Calculated properties

r2SCAN+rVV10 run on PdAs2 (space group Pnnm), (001) surface finished: γ_surf = 1.25 J/m²
r2SCAN0 run on Al7AuF24 (space group P-1, triclinic), spin-restricted finished: atomic volume = 10.8 Å³ per atom
r2SCAN+rVV10 run on W3BaN6(10-13) (space group P63/mcm, hexagonal) (remark: perhaps lowered by a distortion) finished: γ_surf = 0.67 J/m²
a calculation of effective masses (r2SCAN on HSE06's structure, without spin-orbit coupling) run on Sr3ONF (space group Pnma, orthorhombic) finished: electron effective mass in the lightest direction = 0.52 m_e, m*_e along the heaviest axis = 0.69 m_e, electron density-of-states effective mass = 1.10 m_e, interband spacing to the next-higher band at the electron band edge = 0.02 eV, minimum energy separation to the next conduction band for states near the CBM = 0.00 eV, abs(E_c↑ − E_c↓) = 0.00 eV
r2SCAN+rVV10 run on MgLi4Si2(10-17) (space group R-3m, rhombohedral) finished: γ_surf = 0.51 J/m²
r²SCAN run on K2InCr2HfSe8 (space group C2/m) finished: atomic volume = 28.1 Å³ per atom
r²SCAN run on Ta3Ru8Al5 (space group P4/mmm), (100) surface finished: γ_surf = 2.77 J/m²
r2SCAN+rVV10 run on NaBi3O3SICl (space group P21/m) finished: atomic volume = 20.7 Å³ per atom